Compound, Space group, Method, Result
cesium silver chloride CsAg3Cl6, P1, r2SCAN+rVV10, mean Bader basin volume (Cs) 34.3 Å³; mean Bader basin volume (Ag) 18.6 Å³; mean Bader basin volume (Cl) 27.3 Å³
rubidium silver mercury selenide RbAgHgSe2, C2/m, r2SCAN+rVV10, nearest neighbours (Hg–Se) 2.57 Å; nearest neighbours (Ag–Se) 2.63 Å; nearest neighbours (Rb–Se) 3.38 Å
Sr5Cd3, I4/mcm, r²SCAN, nearest neighbours (Cd–Cd) 2.97 Å; nearest neighbours (Sr–Cd) 3.48 Å
thallium silver rhodium bromide TlAg2RhBr6, R-3, r2SCAN+rVV10, volume 28.5 Å³ per atom
CoPt3Cu2 intermetallic, Cmmm, r²SCAN, mean Bader charge (Co) 0.67 e; mean Bader charge (Pt) -0.48 e; mean Bader charge (Cu) 0.38 e
rubidium chromium selenide RbCrSe2, R-3m, r2SCAN+rVV10, energy above hull 0.0 meV/atom; cohesive energy 3.60 eV/atom; density 5.03 g/cm³
strontium silver antimonide SrAgSb2, Pnma, r2SCAN+rVV10, calculated band gap with spin-orbit coupling 0.00 eV
ZrNiPtZn intermetallic, I-4m2, r²SCAN, quadrupole coupling size (Ni) 17.9 MHz; highest NQR line (Ni) 8.95 MHz; field gradient Vzz (Zn) 0.31 ×10²¹ V/m²; field gradient's asymmetry (Zn) 0.00; quadrupole coupling size (Zn) 0.903 MHz; highest NQR line (Zn) 0.271 MHz